Simulation summary

| Formula | Theory | Remark | Energy barrier for migration of the pair formed by Cu on a Ru site and a Ru vacancy [eV] |
|---|---|---|---|
| Cu diffusion in bulk Ru | DFT-r2SCAN | this method missed its lab check | 2.12 |